Simulation summary

## tetragonal Ti₂Nb₅Mo in I4/mmm, no. 139, Hf replacing Nb (14-fold site), 1/20 substitution
rev-vdW-DF2 results
remark: doubtful: it includes the strain energy of another functional's geometry
substitution energy: 0.0 eV